{"formula": "monoclinic HfO₂", "case": "defect pair of indium substituting for hafnium and an oxygen monovacancy, charge +1, on the O site with 3 Hf at 2.04 to 2.14 Å, atom: Hf with 6 O at 2.02 to 2.15 Å, 2.3 Å from the defect", "xc": "PBEsol ΔSCF on r²SCAN geometries", "remark": "such values missed their lab check, which had only other elements; the frozen core may make Hf's shifts 10 to 20% too large", "ΔEB(Hf 4f) relative to the perfect crystal [eV]": 0.39}